DFT results

thermal ALD of RhSi on Si-terminated MnP-type RhSi(011) (axes b < a < c) from Rh(acac)(CO)2, then SiCl4, then H2, doses: 10 Pa for 2 s then 100 Pa for 10 s then 100 Pa for 10 s, with 5 s purges, acac: acetylacetonate | a mean-field microkinetic model on rev-vdW-DF2 (worse than guessing on published processes) (remark: this model missed its lab check; growth from the precursor alone may be false; the precursor already loosens a ligand as it lands; the model has no sink for the precursor's carbon, so any that stays limits growth; no growth of RhSi, with solid SiO2 favoured; that may be false, as this functional puts deposition too far uphill) | net growth per cycle (GPC) of Rh at 200 °C 0.00 atoms/nm² | net growth per cycle (GPC) of Si at 200 °C 0.00 atoms/nm²
added Mo atom in a-Si2N2O, q = +3, E_F = E_g/2 above the VBM, average of the lowest-energy sites of all cells | r2SCAN meta-GGA (remark: not checked against measurements; a learned potential made the glass; the guest binds to a flaw of the glass in some cells) | incorporation energy with respect to bulk Mo 6.54 eV | solution energy referenced to the isolated Mo atom 0.92 eV
pristine (001) facet of monoclinic-phase HfO2, ordered monolayer of the phosphonic acid C18H39O3P (R-PO(OH)2 → RPO3H* + H*, R = octadecyl, H* on a surface anion) | r2SCAN+rVV10 on rev-vdW-DF2 geometries (remark: this kind of calculation missed its lab check; at one density or more, protons moved, so the layer isn't quite the equation's product; at one density or more, includes a rearrangement of the surface) | optimal packing density in terms of energy per molecule, comparing 2.53 and 3.79 2.53 molecules/nm²
gaseous Te(iPr), name: isopropyltellurium | binary-encounter-Bethe (BEB) theory on Hartree-Fock orbitals with an ωB97M-V threshold (remark: not checked against measurements; a structure keeps a stray imaginary mode) | Maxwellian electron-impact ionization rate coefficient at T_e = 2 eV 8.6e-16 m³/s | Maxwellian electron-impact ionization rate coefficient at T_e = 3 eV 5.1e-15 m³/s | Maxwellian electron-impact ionization rate coefficient at T_e = 5 eV 2.6e-14 m³/s | Maxwellian electron-impact ionization rate coefficient at T_e = 10 eV 1.1e-13 m³/s
reaction CH2C(CH2)N* → CH2CN* + CH2* on Ni-terminated δ-Ni2Si(100) (axes b < a < c) | rev-vdW-DF2 (remark: not checked against measurements) | reaction energy at infinite separation of the adsorbed species 0.53 eV
polar orthorhombic (Pca21) Hf0.5Zr0.5O2 with La on 3.12% of the cation sites, Ga on 3.12% of the cation sites and compensating vacancies on 1.56% of the O sites, stress-free, one quasi-random Hf15Zr15LaGaO63 cell | r2SCAN+rVV10 (remark: not checked against measurements) | bulk modulus (Voigt–Reuss–Hill average) 197 GPa | G_VRH 105 GPa
the gas-phase reaction SeCl(OiPr) → SeCl + OiPr | PBE0-D3(BJ) | initial-state Se-O bond length for the ligand that is lost 1.760 Å | cumulative Wiberg-Mayer bond order of the leaving ligand to the remaining fragment 0.94 | relaxed force constant of the bond that breaks 378 N/m | atoms-in-molecules (AIM) charge on the leaving ligand in the reactant -0.44 e | electronic dissociation energy to unrelaxed fragments 257 kJ mol⁻¹
MoH2Cp2 adsorbed on Mo(111) | rev-vdW-DF2 (remark: some starts fell apart, so it may be short-lived) | shortest bond from adsorbate Mo to surface Mo 2.56 Å | d_min(C–Mo), adsorbate C to surface Mo 2.23 Å | d_min(H–Mo), adsorbate H to surface Mo 1.96 Å | longest Mo-C bond length in the adsorbate 2.38 Å | maximum C–C bond distance in the adsorbate 1.49 Å | r(C–H) within the adsorbate 1.15 Å
Si-terminated tetragonal WSi2(112) with one W atom 5.1 Å below the surface replaced by Ru | rev-vdW-DF2 | height of the ruthenium atom over the uppermost atoms of the pristine surface -5.11 Å | off-site displacement of Ru 0.01 Å | closest ruthenium–silicon contact distance 2.62 Å | closest ruthenium–tungsten contact distance 3.17 Å | net Bader charge of Ru -0.61 e | Δr_max (host atoms) 0.12 Å
amorphous form of InGaZnO4, O atom (bonded to 1 In and 2 Ga; 2.62 Å from the defect) at an O vacancy holding one H (charge +1; as H on metal; the missing O was bonded to 1 In, 1 Ga and 2 Zn; nearest metals Ga at 1.9 Å, In at 2.3 Å, Zn at 2.6 Å, Zn at 3.1 Å and In at 3.6 Å) | r2SCAN meta-GGA (remark: such values missed their lab check; a learned potential made the glass; includes a lasting rearrangement of the glass) | ¹⁷O quadrupolar coupling constant C_Q 4.75 MHz | electric-field-gradient (EFG) asymmetry η 0.17
silicon-I, Pd_{Si}–H_{i}, M_tot = 0 μ_B at q = +1, M_tot = 1 μ_B at q = 0 | r2SCAN meta-GGA (remark: such values missed their lab check) | emission linewidth at 0 K for hole capture by the 0 charge state 0.09 eV
Ca/Nb-codoped Hf0.5Zr0.5O2 in the antipolar Pbca phase, 6.25 cation% Ca and 12.5 cation% Nb, zero stress, one Hf13Zr13Nb4Ca2O64 special quasirandom structure (SQS) | DFT (PBEsol) (remark: not checked against measurements) | total energy difference with respect to the polar Pca2_1 polymorph -12.5 meV per formula unit
freestanding (101)-oriented rutile TiO2 (P42/mnm) film 6 cation layers thick, 2×1 cell, with 1 × (O replaced by 2 F) on each face per 50 Å² cell | r2SCAN+rVV10 (remark: not checked against measurements) | average cation Bader charge in cation layer 1 from the surface (averaged over both surfaces) 2.32 e | average cation Bader charge in cation layer 2 from the surface (averaged over both surfaces) 2.35 e | average cation Bader charge in cation layer 3 from the surface (averaged over both surfaces) 2.36 e
CuAu-type InGaAs2, O_{As} center, ordered alloy, lowest-energy configuration for each charge state | r2SCAN meta-GGA (remark: not checked against measurements) | V_rel (q = +1, E_F = VBM) -11.6 Å3 | relaxation volume for q = +1, E_F at the CBM 3.8 Å3 | change in formation energy per unit tensile biaxial strain in the (001) plane for charge state +1 with the Fermi level at the valence band maximum -10 meV/% | formation energy change per unit tensile strain under uniaxial stress along [100] (tetragonal axes), lowest value over orientations, q = +1, E_F at the valence band maximum -49 meV/% | maximum strain derivative of the defect formation energy over orientations, uniaxial tension along [100] of the tetragonal cell, charge state +1, Fermi level at the VBM 39 meV/%
vacant O site near the interface of the HfO2/SiO2 stack on the (110) face of Si, 1.5 Å into the amorphous HfO2 from interface 2, the first interface of SiO2 with HfO2, at a site bonded to 3 Hf, Fermi level at the VBM of Si, against O2 molecules | HSE06 hybrid DFT (remark: one site in one model; not checked against measurements) | E_form(q = +1) 5.11 eV | E_form(q = 0) 5.91 eV
(110)-oriented W with a (2×1) superstructure of O in threefold hollows (one O per two surface W atoms), reaction BuSH → SBu* + H* (by S-H scission, with the H going to the surface's O; BuSH = butanethiol), at a gas pressure of 10 Pa, in a 1.13 nm² simulation cell | transition-state theory on rev-vdW-DF2//r2SCAN+rVV10 (remark: this method missed its lab check on sticking probabilities; with estimated vibrations) | log10 of the surface reaction rate constant relative to the adsorbed state, k in s⁻¹, T = 250 °C 10.2
gaseous Ru(CO)4(N2), name: tetracarbonyl(dinitrogen)ruthenium | ωB97M-V without VV10//ωB97X-D3(BJ) (remark: not checked against measurements) | mean electronic polarisability at zero frequency 16.8 Å3
reaction Ru(EtCp)(dmpd)* + H* → Ru(dmpd)* + EtCpH* on Ru(0001), EtCpH: 1-ethylcyclopentadiene, dmpd: 2,4-dimethylpentadienyl | harmonic transition-state theory on optB88-vdW//rev-vdW-DF2 (remark: the same calculation in rev-vdW-DF2 missed its lab check on barriers; an adsorbed state has a lower form, perhaps behind a barrier; the path may rise further; only an estimate, as no saddle converged) | log10 of the forward rate coefficient in s⁻¹ per surface site at 200 °C, for unit coverages of the reactants 1.8 | log10 of the forward rate coefficient in s⁻¹ per surface site at 300 °C, for unit coverages of the reactants 3.4 | log10 of the forward rate coefficient in s⁻¹ per surface site at 400 °C, for unit coverages of the reactants 4.5
ZrO2 (Pca21), Re on Zr's site | r2SCAN with HSE06 band edges | ZPL energy for hole capture by the 0 charge state 3.11 eV | relaxation energy E_rel (hole capture, initial charge 0) 1.17 eV | average phonon energy ⟨ħω⟩ for hole trapping at a defect of charge 0 59 meV | lower bound on the electron–phonon coupling strength (Huang–Rhys S) for hole capture at defect charge 0 19.9 | classical barrier ΔE_b for non-radiative hole capture in the 0 charge state 0.80 eV | emission linewidth at 300 K for hole capture by the 0 charge state 0.69 eV
carbon (Fd-3m), Nb_{C} center, most favourable atomic arrangement for each defect charge | HSE06 hybrid DFT | (+/0) CTL above the VBM 2.49 eV | linear pressure coefficient of ε(+1/0) − E_VBM 4 meV/GPa | pressure coefficient of E_C − ε(+1/0) 1 meV/GPa
H interstitial in amorphous In-Ga-Zn-O (In:Ga:Zn = 1:4:1) | HSE06 (relaxed in HSE06) (remark: a learned potential made the glass; probably too shallow; leaves out levels buried in the valence band) | site-to-site standard deviation of the filled Kohn-Sham H level, q = -1 0.25 eV
adlayer of tmeda on Si-terminated NiSi2(111), 1.15 nm² cell, tmeda: tetramethylethylenediamine | rev-vdW-DF2 (remark: lies above a mixture of thinner and denser layers in rev-vdW-DF2) | electron work function at a surface coverage of 1.7 nm⁻² 2.78 eV | layer-averaged Bader charge of the adsorbates at a surface density of 1.7 nm⁻² -0.05 e
HfZrO4 (P21), interstitial B, an ordered alloy | DD-RSH-CAM (remark: a lower state may be missing; this method missed its lab check) | (3+/-) CTL above the VBM 4.91 eV | (3+/-) CTL below the CBM 1.83 eV
gas-phase reaction GaH2Et → GaH2 + Et | PBE0-D3(BJ) (remark: not checked against measurements) | bond-breaking enthalpy at 298 K 284.2 kJ mol⁻¹ | ΔrS(298 K, 1 bar) 167 J/(mol K)